Holes in tetragonal rubidium zinc phosphide RbZn4P3 [P4/mmm, #123] was studied in HSE06 with spin–orbit coupling, where its highest power factor normalised by the relaxation time at 300 K equals 17 ×10¹⁰ W/(m K² s), its highest power factor normalised by the relaxation time at 600 K equals 36 ×10¹⁰ W/(m K² s) and its highest power factor normalised by the relaxation time at 900 K equals 57 ×10¹⁰ W/(m K² s).
orthorhombic AlPS2Se2 [P222, #16] was studied in r2SCAN+rVV10 (remark: has imaginary modes), where its most negative phonon frequency equals -15 cm^-1, its phonon cut-off frequency ν_max equals 591 cm^-1 and its highest LO phonon frequency at Γ equals 591 cm^-1.
cubic Tm-Rh-In compound Tm4RhIn [F-43m, #216] was studied in r2SCAN meta-GGA, where its phonon free energy at 50 K equals 17 meV per atom, its phonon free energy at 100 K equals 9 meV per atom, its phonon free energy at 200 K equals -21 meV per atom, its phonon free energy at 298 K equals -63 meV per atom, its phonon free energy at 600 K equals -236 meV per atom and its phonon free energy at 1000 K equals -525 meV per atom.
M-type LuTaO4 [C2/c] (at 600 K) was studied in r2SCAN meta-GGA, where its 100 × F_cubic/F_harmonic at classical thermal displacements equals 20, its percent of heat-carrying phonon scattering due to four-phonon processes equals 10 and its coherence contribution to lattice thermal conductivity in percent equals 19.
Electrons in half-Heusler BiLuNi [F-43m, #216] was studied in r2SCAN with spin–orbit coupling (remark: The undoped crystal's own electrons and holes change the coefficient by 10 μV/K or more up to 10¹⁹ per cm³ at 300 K, up to 10²⁰ at 600 K and up to 10²⁰ at 900 K, and the second set's often at heavier doping and lower temperature too. Those values hang on the gap, and on giving electrons and holes the same relaxation time. HSE06 gives these bands a gap of 0.09 eV), where its S at carrier concentration 1e+18 cm⁻³ and T = 600 K equals -13 μV/K, its S at carrier concentration 1e+19 cm⁻³ and T = 600 K equals -64 μV/K, its S at carrier concentration 1e+20 cm⁻³ and T = 600 K equals -239 μV/K and its S at carrier concentration 1e+21 cm⁻³ and T = 600 K equals -105 μV/K.
Within r2SCAN+rVV10 and r2SCAN, Ga2Te3 [Cc] is found to have a largest longitudinal component of the piezoelectric stress tensor in any direction of 0.19 C/m², a maximum longitudinal piezoelectric strain coefficient of 3.2 pC/N, a maximum shear piezoelectric charge constant of 5.8 pC/N, an abs(dh) of 2.5 pC/N, a maximum longitudinal piezoelectric voltage coefficient of 30.3 mV m/N and a maximum thickness-mode electromechanical coupling coefficient k_t² of 0.5 %.
Within r2SCAN+rVV10, hexagonal antiperovskite Ba3BiN (T = 300 K) is found to have a κL,a of 0.89 W m-1 K-1, a lattice thermal conductivity κl in the b direction of 0.89 W m-1 K-1 and a lattice thermal conductivity along the c axis of 2.8 W m-1 K-1.
Within r2SCAN+rVV10 and r2SCAN, orthorhombic C4H4Li2O6 [C2221, #20] (remark: signs depend on the cell's orientation) is found to have a piezoelectric strain tensor component d14 of 10.7 pC/N, a piezoelectric strain tensor component d25 of -2.5 pC/N and a piezoelectric strain tensor component d36 of -2.7 pC/N.